First-principles data

| compound | space group | case | functional | remark | result |
|---|---|---|---|---|---|
| hexagonal Ba$_4$Ta$_2$O$_9$ | P6$_3$/m, No. 176 | In$_{\mathrm{Ta}}$, 1 in every 4 substituted | HSE06 | doubtful: it includes the strain energy of another functional's geometry | ΔE$_{sub}$ 10.3 eV |
| tetragonal Sr$_2$Ti$_2$O$_5$ | P4/mmm, No. 123 | C$_{\mathrm{i}}^{×}$, 36 atoms per supercell, pure elements as reference | r2SCAN | - | defect formation energy 0.8 eV |
| tetragonal MoPt | P4/mmm, No. 123 | - | PBEsol | - | density of states within about 0.2 eV of the Fermi energy 0.869 states/eV per atom; mean carrier speed at the Fermi energy 4.515 10⁵ m/s |
| Al2V2O7 | C2/c | - | r2SCAN+D3(BJ)-ATM | doubtful | effective mass of electrons 4.13 mₑ |
| tetragonal YScZnIn | P4$_2$/mmc, No. 131 | - | HSE06 | - | computed band gap 0.0 eV |
| monoclinic Ag$_2$HgSnS$_3$Te | Cm, No. 8 | V$_{\mathrm{Sn}}^{×}$, 32 atoms per supercell, pure elements as reference | r2SCAN | - | defect formation energy 2.4 eV |
| rhombohedral Hg$_2$Zn$_3$Se$_2$Te$_3$ (11$\bar{2}$0) | R3m, No. 160 | 8.6-Å-thick slab | LDA | - | ionization potential 5.4 eV |
| rhombohedral In$_5$Ga$_2$As$_2$Sb$_5$ | R3m, No. 160 | Sb$_{\mathrm{In}}^{×}$ (site 3 of 5), supercell size: 42 atoms | HSE06 | - | density of states within about 0.4 eV of the Fermi energy 0.075 states/eV per atom |